First-principles data

- clean W(110) surface, reaction AlCl3 → AlCl2* + Cl* at a full inhibitor layer of aniline (bound by aniline → C6H6N* + ½ H2; 2.0 per nm²), 1.48 nm² cell: r2SCAN+rVV10 reacting Al···Cl separation at the transition state 3.07 Å, reacting Al···W separation at the transition state 2.57 Å, reacting Cl···W separation at the transition state 2.49 Å